We ran HSE06 ΔSCF on r²SCAN+rVV10 geometries on a surface Hf atom (bonded to 5 O and F, and to F of the adsorbate; 3.2 Å below the adsorbate-free surface's top heavy atom) beside reacted ClF3 (split into ClF2 (on Hf) and F (on Hf)) on amorphous HfO2 with 6.7 F per nm² (coverage 0.84 per nm²) (remark: its lab check passed, but had no case like this; one small patch, and a learned potential made the glass; the surface is metastable, as it has a lower form; other products may be lower; less sure for a transition metal in a compound) and found that its Hf 4f7/2 CLS relative to the substrate component is 0.62 eV.